DFT results

We ran rSCAN on D022 TaPt3 and found that its ΔHf is -0.75 eV per atom. We ran DFT (PBEsol) on trigonal ordered Hg0.25Zn0.75Se0.75Te0.25 [P3m1] and found that its atomic volume is 25.2 Å^3/atom. We ran DFT (PBEsol) on orthorhombic TiPTe [Immm] and found that its atomic volume is 18.2 Å^3/atom. We ran SevenNet-l3i5 (machine-learned potential) on triclinic W2NbMo [P-1] and found that its compression modulus is 259 GPa. When orthorhombic TaTiCo4Al4 [Cmmm] is calculated with PBEsol+DMFT, the maximum PM-phase persistent d-shell moment is 0.704 Bohr magnetons, the instantaneous d-shell moment (maximum over sites) is 1.606 Bohr magnetons and the mass enhancement factor is 2.223. When Ra2MgSeO6 [Fm-3m] is calculated with DFT (PBEsol), the arithmetic mean of the Voigt and Reuss shear moduli is 63.00 GPa, the Young's modulus (Voigt–Reuss–Hill average) is 161.1 GPa, the single-crystal elastic constant C11 is 165.0 GPa, the single-crystal elastic constant C12 is 99.45 GPa and the single-crystal elastic constant C44 is 97.41 GPa. When trigonal VTaCSe2 [P3m1] is calculated with HSE06+D3(BJ), the atomic volume is 14.9 Å^3/atom. We ran MS-PBEl on rhombohedral Ti3Nb3Au2 [R32] and found that its average DOS within approximately ±0.2 eV of the Fermi level is 0.633 states/eV per atom. We ran r2SCAN+D3(BJ) on La2Al3Ge [Pmm2] and found that its ΔHf is -0.67 eV per atom. We ran r2SCAN+SOC on monoclinic Cu5In [C2/m] (biaxially strained by +3% in the (001) plane) and found that its average DOS within approximately ±0.2 eV of the Fermi level is 0.307 states/eV per atom. When tetragonal Ni2CuIn [I4/mmm] is calculated with DFT (PBEsol), the ΔHf is -0.09 eV per atom. When tetragonal Ta5Cr [P4/mmm] is calculated with hybrid DFT (HSE06), the atomic volume is 17.0 Å^3/atom. We ran DFT (PBEsol) on rhombohedral Ta2Mo3Ni [R-3m] (same cell size and shape as Ta2V3Ni) and found that its resistivity ρ at 300 K is 45.2 micro-ohm cm. When rhombohedral Au2In2SnSb [R3m] is calculated with PET-OMAD-S (machine-learned potential), the lowest zone-centre optic mode frequency (negative when imaginary) is 25.88 cm-1. We ran DFT (r2SCAN) on trigonal SrNiTeO6 [P312] (biaxially strained by +2.4% in the (0001) plane) and found that its computed VBM–CBM gap is 1.55 eV. We ran DFT (PBEsol) on orthorhombic LaLuAg2Cu2Zn6 [Imm2] and found that its atomic volume is 16.8 Å^3/atom. We ran DFT (r2SCAN) on cubic RhAsSe [P213] (biaxially strained by -0.75% in the (111) plane) and found that its lowest zone-centre optic mode frequency (negative when imaginary) is 129.4 cm-1, its ε∞ (isotropic average) is 18.58 and its n_avg (long-wavelength limit, mean over directions) is 4.311. When rhombohedral NaNbS3 [R-3] is calculated with DFT (r2SCAN), the lowest zone-centre optic mode frequency (negative when imaginary) is 70.70 cm-1, the ε∞ (isotropic average) is 7.556 and the n_avg (long-wavelength limit, mean over directions) is 2.749. When tetragonal ordered Cs0.5Rb0.5CdP [P4mm] (ε_biax = +1.6% in the (001) plane, all other strains zero) is calculated with DFT (PBEsol), the computed min. direct gap is 0.469 eV. We ran EAM (force field) on Cu8Al [I4/mmm] and found that its single-crystal elastic constant C44 is 45.16 GPa, its Poisson's ratio (Voigt–Reuss–Hill average) is 0.381, its vL (polycrystal) is 4.064 km s⁻¹, its isotropic aggregate VS is 1.785 km s⁻¹ and its Debye temperature (elastic) is 259.7 K. We ran SG4 on Ni3C [R-3c] (-1% biaxial strain in the (10-10) plane) and found that its average DOS within approximately ±0.2 eV of the Fermi level is 0.645 states/eV per atom, its strain energy is 1.569 meV per atom and its mean in-plane stress σ∥ (positive = tensile) is -2.669 GPa. When monoclinic ordered In0.5GaAl0.5NAs [Pm] (same cell size and shape as InGa2AlN2P2) is calculated with DFT (r2SCAN), the mean nearest-neighbor separation is 2.095 angstrom and the ⟨d⟩ from the As site to its 4 NNs is 2.387 angstrom. When trigonal Hf2SnSe4Te2 [P3m1] is calculated with hybrid DFT (HSE06), the computed VBM–CBM gap is 0.00 eV. When monoclinic Cu2ZnSnS2Se2 [C2] is calculated with SevenNet-l3i5 (machine-learned potential) (remark: without LO-TO splitting), the highest phonon wavenumber at q = 0 (without LO–TO splitting) is 295 cm-1.